Computed values

HSE06 on r²SCAN geometries gives an O atom (bonded to 3 In; 2.75 Å from the defect) at an O vacancy holding two H (charge 0; as two H on metals; the missing O was bonded to 3 In and 1 Ga; nearest metals Ga at 1.9 Å, In at 2.3 Å, In at 2.6 Å, In at 2.6 Å and Ga at 3.3 Å) in amorphous indium gallium zinc oxide with an atomic ratio of In:Ga:Zn = 2:1:2 (remark: such values missed their lab check; a learned potential made the glass) a NQCC C_Q for ¹⁷O of 6.02 MHz.

PBEsol predicts that Fe on Ti's site in rock-salt TiN (Fm-3m) (remark: not checked against measurements) has a principal value of the isotropic elastic dipole tensor, P (positive = expansive) of -1.1 eV.